DFT results

hexagonal Mn10Sn3Ge3 (P-62m) / DFT-r2SCAN / maximum on-site magnetic moment: 3.69 μB / Js: 1.53 T / magnitude of the spin polarisation P at the Fermi energy: 32 % / energy gain of the FM state over the most stable alternative spin configuration: 15 meV per magnetic atom